Calculated properties

With LDA, we obtain for a heterobilayer of ZrSSe over SnSe<sub>2</sub>, stacked AbC BaC, with atomic planes Se, Zr, S from the bottom up in the upper layer (stacking listed bottom to top, anions in uppercase, layers strained to a common in-plane lattice constant) (remark: not checked against measurements) a ΔE vs. AbC AcB stacking of -18.50 meV per unit cell, a distance from the top atomic plane of the lower layer to the bottom atomic plane of the upper layer of 2.831 angstrom, a dipole potential step (upper vacuum relative to lower vacuum) of -62.4 mV, an interlayer shear mode (SM) frequency for rigid layers of 18.3 cm-1 and an interlayer breathing mode of rigid layers of 35.2 cm-1.